compound; symmetry; method; remark; formation energy [eV/atom]
tetragonal TaGeSi; No. 107; DFT (r2SCAN); -; -0.2
monoclinic ZnVBr4; No. 12; r2SCAN+D3(BJ); not the ground state; -1.3
tetragonal MoW3GeSi7; No. 99; DFT-PBEsol; -; -0.4
RbNa2As; Fm-3m; DFT (r2SCAN); -; -0.5
LiNbO3-type zinc metastannate; No. 161; WC; doubtful: it includes the strain energy of another functional's geometry; -1.6
tetragonal CuAg; No. 123; DFT (r2SCAN); -; 0.1
tetragonal BiSnCu2Au2; No. 107; hybrid DFT (HSE06); -; -0.1
Ga5PAs2Sb2; R3m; hybrid DFT (HSE06); doubtful: it includes the strain energy of another functional's geometry; -0.3